Crystal, Symmetry, Method, Remark, Energy of mixing from ScAuSn and ScAuGe in the F-43m structure [meV/atom]
Sc4Au4SnGe3, P-43m, DFT-HSE06, doubtful: it includes the strain energy of another functional's geometry, 11.36